Computed values

When H in an interstitial position (H<sub>i</sub>) in anatase titanium dioxide (atoms exchanged with reservoirs of the pure elements) is calculated with r2SCAN with HSE06 band edges (remark: not checked against measurements), the defect formation energy at mid-gap is -1.24 eV and the stable charge state q at midgap E<sub>F</sub> is 1 e. When a Be atom occupying a Ga lattice site (Be<sub>Ga</sub>) in gallium aluminum nitride GaAl<sub>7</sub>N<sub>8</sub> (space group Cm) (ordered alloy, chemical potentials referenced to the elemental phases) is calculated with HSE06 (remark: not checked against measurements), the defect formation energy at mid-gap is -0.08 eV, the stable charge state q at midgap E<sub>F</sub> is -1 e, the defect formation energy ΔH<sub>D</sub>,q (q = 0, E<sub>F</sub> = E<sub>V</sub>) is 1.51 eV and the defect formation energy ΔH<sub>D</sub>,q (q = -1, E<sub>F</sub> = E<sub>V</sub>) is 2.54 eV. We ran rev-vdW-DF2 with HSE06 band edges on a C atom occupying an Al lattice site (C<sub>Al</sub>) in B3 aluminum phosphide (atoms exchanged with reservoirs of the pure elements) (remark: not checked against measurements) and found that its defect formation energy at mid-gap is 4.53 eV and its stable charge state q at midgap E<sub>F</sub> is 1 e. When an As atom occupying a Sb lattice site (As<sub>Sb</sub>) in AlSb (aluminum antimonide) (atoms exchanged with reservoirs of the pure elements) is calculated with HSE06 (remark: not checked against measurements), the defect formation energy at mid-gap is -0.47 eV, the stable charge state q at midgap E<sub>F</sub> is 0.00 e and the defect formation energy ΔH<sub>D</sub>,q (q = 0, E<sub>F</sub> = E<sub>V</sub>) is -0.47 eV. When Cr in an interstitial position (Cr<sub>i</sub>) in AlAs (aluminum arsenide) (atoms exchanged with reservoirs of the pure elements) is calculated with r2SCAN with HSE06 band edges (remark: a lower state may be missing; not checked against measurements), the defect formation energy at mid-gap is 1.62 eV and the stable charge state q at midgap E<sub>F</sub> is 1 e. When an As atom occupying a Te lattice site (As<sub>Te</sub>) in rhombohedral antimony telluride (6c Wyckoff site, 3 Sb neighbors at an average of 3.00 Å, chemical potentials referenced to the elemental phases (Δμ<sub>i</sub> = 0)) is calculated with HSE06 (remark: an unsure finite-size correction; not checked against measurements), the defect formation energy at mid-gap is 0.29 eV, the stable charge state q at midgap E<sub>F</sub> is -1 e and the defect formation energy ΔH<sub>D</sub>,q (q = -1, E<sub>F</sub> = E<sub>V</sub>) is 0.51 eV. When a Ge atom occupying a Ti lattice site (Ge<sub>Ti</sub>) in cubic strontium titanate (space group Pm-3m) (atoms exchanged with reservoirs of the pure elements) is calculated with r2SCAN with HSE06 band edges (remark: not checked against measurements), the defect formation energy at mid-gap is 4.79 eV and the stable charge state q at midgap E<sub>F</sub> is 0.00 e. When Gd on Hf's site in HfO2 (space group P42/nmc) (with the pure elements as reservoirs) is calculated with r2SCAN with HSE06 band edges (remark: the guest's 4f shell is frozen; not checked against measurements), the defect formation energy at mid-gap is 0.69 eV and the stable charge state q at midgap E<sub>F</sub> is -1 e. We ran HSE06 on a H atom occupying a Se lattice site (H<sub>Se</sub>) in ZnSe (zinc selenide) (atoms exchanged with reservoirs of the pure elements) (remark: not checked against measurements) and found that its defect formation energy at mid-gap is 2.91 eV, its stable charge state q at midgap E<sub>F</sub> is 1 e, its defect formation energy ΔH<sub>D</sub>,q (q = +1, E<sub>F</sub> = E<sub>V</sub>) is 1.70 eV and its defect formation energy ΔH<sub>D</sub>,q (q = -1, E<sub>F</sub> = E<sub>V</sub>) is 5.78 eV. We ran HSE06 on a N atom occupying a S lattice site (N<sub>S</sub>) in rhombohedral molybdenum disulfide (at the 3a Wyckoff position, CN = 3 (Mo), d<sub>avg</sub> = 2.40 Å, Δμ<sub>i</sub> = 0 for all exchanged species, referenced to the pure elements) (remark: not checked against measurements) and found that its defect formation energy at mid-gap is 1.80 eV, its stable charge state q at midgap E<sub>F</sub> is -1 e, its defect formation energy ΔH<sub>D</sub>,q (q = 0, E<sub>F</sub> = E<sub>V</sub>) is 2.15 eV and its defect formation energy ΔH<sub>D</sub>,q (q = -1, E<sub>F</sub> = E<sub>V</sub>) is 2.47 eV. We ran HSE06 on Ti on Si's site in diamond cubic Si (space group Fd-3m) (with the pure elements as reservoirs) (remark: a hybrid suits this metal reservoir poorly; not checked against measurements) and found that its defect formation energy at mid-gap is 2.14 eV, its stable charge state q at midgap E<sub>F</sub> is 0.00 e and its defect formation energy ΔH<sub>D</sub>,q (q = 0, E<sub>F</sub> = E<sub>V</sub>) is 2.14 eV. We ran rev-vdW-DF2 with HSE06 band edges on a Cr atom occupying a Mo lattice site (Cr<sub>Mo</sub>) in 2H-molybdenum diselenide (atoms exchanged with reservoirs of the pure elements) (remark: a lower state may be missing; not checked against measurements) and found that its defect formation energy at mid-gap is 0.64 eV and its stable charge state q at midgap E<sub>F</sub> is 0.00 e. When an Ir atom occupying a Zn lattice site (Ir<sub>Zn</sub>) in ZnInGaO<sub>4</sub> (indium gallium zinc oxide) (space group R3m) (atoms exchanged with reservoirs of the pure elements) is calculated with HSE06 (remark: a hybrid suits this metal reservoir poorly; not checked against measurements), the defect formation energy at mid-gap is 3.06 eV, the stable charge state q at midgap E<sub>F</sub> is 2 e, the defect formation energy ΔH<sub>D</sub>,q (q = +3, E<sub>F</sub> = E<sub>V</sub>) is -1.35 eV, the defect formation energy ΔH<sub>D</sub>,q (q = +2, E<sub>F</sub> = E<sub>V</sub>) is 0.02 eV and the defect formation energy ΔH<sub>D</sub>,q (q = +1, E<sub>F</sub> = E<sub>V</sub>) is 1.98 eV. We ran rev-vdW-DF2 with HSE06 band edges on Au in an interstitial position (Au<sub>i</sub>) in CuAu-I GaAlAs<sub>2</sub> (ordered alloy, chemical potentials referenced to the elemental phases) (remark: a lower state may be missing; not checked against measurements) and found that its defect formation energy at mid-gap is 2.43 eV and its stable charge state q at midgap E<sub>F</sub> is 1 e. We ran HSE06 on F in an interstitial position (F<sub>i</sub>) in ZrO<sub>2</sub> (zirconia) (space group P4<sub>2</sub>/nmc) (atoms exchanged with reservoirs of the pure elements) (remark: a lower state may be missing; not checked against measurements) and found that its defect formation energy at mid-gap is -1.22 eV, its stable charge state q at midgap E<sub>F</sub> is -1 e, its defect formation energy ΔH<sub>D</sub>,q (q = +3, E<sub>F</sub> = E<sub>V</sub>) is -5.89 eV, its defect formation energy ΔH<sub>D</sub>,q (q = +1, E<sub>F</sub> = E<sub>V</sub>) is -2.63 eV and its defect formation energy ΔH<sub>D</sub>,q (q = -1, E<sub>F</sub> = E<sub>V</sub>) is 1.65 eV. When an O atom occupying a N lattice site (O<sub>N</sub>) in α-silicon nitride (space group P31c) (6c Wyckoff site, 3 Si neighbors at an average of 1.73 Å, chemical potentials referenced to the elemental phases (Δμ<sub>i</sub> = 0)) is calculated with rev-vdW-DF2 with HSE06 band edges (remark: not checked against measurements), the defect formation energy at mid-gap is -0.70 eV and the stable charge state q at midgap E<sub>F</sub> is 1 e.